Computed values

According to r2SCAN+rVV10, initially clean W(110) after adsorption of 1.2 I atoms per nm² (0.85 nm² cell) (remark: this method missed its lab check on level shifts) has an electronic work function of 4.50 eV and a Δφ vs. the unmodified surface of -0.43 eV.
At the rev-vdW-DF2//r2SCAN+rVV10 level, a neutral Sn atom on In's site in InSb(110) clean surface (1.80 nm² cell) (remark: r2SCAN+rVV10 missed its lab check) shows a total-energy difference E_surface layer − E_6th layer of -0.33 eV, an energy change on moving the atom from the sixth layer to the second layer of -0.04 eV, a segregation energy from the sixth atomic layer to the third atomic layer, negative if favourable of -0.07 eV and an energy of the atom in the fourth layer relative to the sixth layer of -0.01 eV.
At the CCSD(T)//ωB97X-D3(BJ) level, FeBr2(CO)2 → FeBr(CO)2 + Br (gas phase) (remark: not checked against measurements; a ground state's spin is unsure) shows a bond dissociation energy at 0 K of 2.88 eV.
According to r2SCAN+rVV10, the reaction SnCl2(g) → SnCl2* (addition to dangling bonds; the Sn atom bridges the two sites) at the two atoms of one dimer (bare Ge and bare Ge) on otherwise Cl-passivated Ge(001)-2×1 surface (2.56 nm² cell) (remark: this method missed its lab check on barriers; no saddle was found; the barrier from the intact adsorbed state is unknown) has a barrier height with respect to the start of the path of 0.00 eV.
At the ωB97X-D3(BJ) level, the gas-phase protolysis Ni(CH2CHCH2)Cp + PH3 → Ni(CH2CHCH2)(PH2) + CpH shows a S(products) − S(reactants) at 298 K and 1 bar of 40.4 J/(mol K) and a reaction zero-point energy change ΔE_ZPE of 4.1 kJ/mol.
According to r2SCAN+rVV10//rev-vdW-DF2, the reaction Hf(CH3O)(MeCp)(CH3)* → Hf(CH3O)(MeCp)* + CH3* on Si-terminated HfSi(210) (axes b < c < a) (remark: this method puts whole depositions too far uphill) has a surface reaction energy ΔE, each adsorbate in its own cell of 0.62 eV.
At the transition-state theory on RPBE//r2SCAN+rVV10 level, the reaction SiH2Br2(g) → SiH2Br* + Br* (dissociative adsorption; SiH2Br goes to the Si rest atom and Br to the Si adatom) at an adatom and the nearest rest atom (bare Si and bare Si) on clean silicon (111) surface with a 2×2 array of adatoms (1.54 nm² cell) (remark: r2SCAN+rVV10 missed its lab check on barriers; a lower path may exist) shows a common logarithm of the barrier-crossing frequency per free site, in s⁻¹, from the gas at 1 Torr and 400 °C of -3.1, a common logarithm of the barrier-crossing frequency per free site, in s⁻¹, from the gas at 1 Torr and 600 °C of -2.0, a common logarithm of the barrier-crossing frequency per free site, in s⁻¹, from the gas at 1 Torr and 800 °C of -1.3 and a common logarithm of the barrier-crossing frequency per free site, in s⁻¹, from the gas at 1 Torr and 1000 °C of -0.8.
At the r2SCAN+rVV10//rev-vdW-DF2 level, the reaction Ru(acac)2(CO)2* → Ru(CH3C(O)CC(CH3)O)(acac)(CO)2* + H* on Al-terminated RuAl(100) precovered with 1.9 CH3CH(CH2)CH3 per nm² (1.61 nm² cell, acac: acetylacetonate) (remark: the same calculation in rev-vdW-DF2 missed its lab check on clean surfaces' barriers; any barrier to entering the layer is left out) shows an energy of the activated complex relative to the reactant in the gas phase of -3.21 eV.
At the r2SCAN-D4/SMD//B3LYP-D4 level, the aqueous cleavage of the Si-O bond of Si(OH)3-OH by H3PO4 (no further explicit waters, etchant at 1 mol/L, associative path) (remark: this method missed its lab check) shows a largest free energy barrier at 25 °C measured from the reactants or any preceding minimum of 52.4 kJ/mol and a decadic logarithm of the Eyring–Polanyi rate per bond in s⁻¹ at 25 °C with etchant at 1 mol dm⁻³ of 3.6.
According to r2SCAN+rVV10, the reaction O-SiH2I* + O → O-SiHI* + OH (hydrogen abstraction by a radical; following O-H* + SiH2I2 → O-SiH2I* + HI; the grafted Si is bonded to one O of the surface) on α-cristobalite SiO2(101) with a single-silanol density of 4.9 nm⁻² (1.63 nm² cell) has a μ_after − μ_before for the surface in this step (per cell, outward component, without any gaseous product) of 0.01 e Å.
According to r2SCAN+rVV10, w-Zn0.67Mg0.33O with 4.17% Si and 4.17% compensating vacancies on the cation sublattice (stress-free, one quasi-random Zn28Mg16Si2O48 cell, uniform polarization reversal through the layered hexagonal structure) (remark: not checked against measurements) has a polarisation switching barrier of 37.1 meV per formula unit, an E_reversed − E_initial (dopants fixed in place) of -4.0 meV per formula unit and a spontaneous polarization P_s (half the switched charge along c) of 80.3 μC cm⁻².
According to HSE06 ΔSCF on r2SCAN geometries, an O atom (neighbours Zn at 1.93 Å (which has 3 O), In at 2.03 Å (5 O), In at 2.11 Å (5 O); 3.52 Å from the defect) at an O vacancy holding one H (charge +1; as H on metal; the missing O was bonded to 3 In and 1 Zn; nearest metals In at 2.2 Å, In at 2.3 Å, Zn at 2.7 Å, In at 2.7 Å and Zn at 3.6 Å) in amorphous InGaZnO_x (In/Ga/Zn molar ratio 10/1/1) (remark: not checked against measurements; a learned potential made the glass; without the cell's charged background, about 0.2 eV higher per unit of positive charge) has a core-electron binding energy shift ΔCEBE of O 1s from the O mean in the defect-free film of 0.28 eV.